{"compound": "Ag8Ga2Al3", "space_group": "C2/m", "method": "r2SCAN", "4d-projected local density of states at the Fermi level per eV per silver atom": 0.044, "4s-projected local density of states at the Fermi level per eV per gallium atom": 0.067, "4p-projected local density of states at the Fermi level per eV per gallium atom": 0.37, "3p-projected local density of states at the Fermi level per eV per aluminum atom": 0.29}
{"compound": "Y6PtAg5", "space_group": "Cmmm", "method": "r2SCAN", "4d-projected local density of states at the Fermi level per eV per yttrium atom": 0.75, "5d-projected local density of states at the Fermi level per eV per platinum atom": 0.16, "4d-projected local density of states at the Fermi level per eV per silver atom": 0.059}